Simulation summary

1. rhombohedral ordered In0.75Ga0.25Se (R3m), biaxial ε∥ = -1.5%, (0001) plane: GW (G0W0 from r2SCAN) calculated minimum direct band gap 1.649 eV
2. rhombohedral BeRb2Cs2As2 (R-3m): WC ω_max(Γ) of the simulation cell 766.1 cm^-1
3. monoclinic MgBaN4 (C2): DFT (PBEsol) volume per atom 15 A^3/atom
4. tetragonal Al2CuAsTe2 (I-4m2): HSE06 hybrid DFT volumetric mass density 4.773 g/cc, mean nearest-neighbor separation 2.534 angstrom, lattice parameter a 4.161 angstrom, lattice parameter c 17.99 angstrom, average distance from the Te site to its 4 nearest neighbors 2.603 angstrom
5. orthorhombic ZnPb3Se2Te2 (Amm2): DFT (PBEsol) VRH shear modulus G 18.03 GPa, Hill Young's modulus EH 46.99 GPa, VRH Poisson's ratio 0.303, polycrystalline longitudinal sound velocity 2.897 km/s, speed of sound (shear waves, polycrystal) 1.539 km/s
6. monoclinic HgZn2AsI3 (Pm), biaxial ε∥ = +2.4%, (010) plane: DFT-LDA calculated minimum direct band gap 0.527 eV
7. orthorhombic In3Pd3Pt3Sc2Zr (Imm2): MS0 volume per atom 17 A^3/atom
8. monoclinic Bi6La3Sb2As (C2/m): HISS DOS near EF (about ±0.4 eV) 0.442 states/eV per atom, ΔE_mix vs. P4/mmm LaBi2Sb and P4/mmm LaBi2As -3.558 meV atom⁻¹
9. TaNb3C2Sb2 (P3m1): PET-OMat-S (machine-learned potential) bulk modulus 171 GPa
10. orthorhombic Pt2Ir2Ba4C3N (Fmmm): LAK DOS near EF (about ±0.4 eV) 0.366 states/eV per atom
11. AgTeF6 (Fm-3m), +2.4% biaxial strain in the (111) plane, other dimensions held: r2SCAN meta-GGA DOS near EF (about ±0.2 eV) 0.203 states/eV per atom, strain energy 5.613 meV atom⁻¹, average of the two in-plane principal stresses (tension taken as positive) 1.714 GPa
12. cubic AgAu (Fd-3m): r2SCAN meta-GGA (remark: doubtful) DOS near EF (about ±0.2 eV) 0.286 states/eV per atom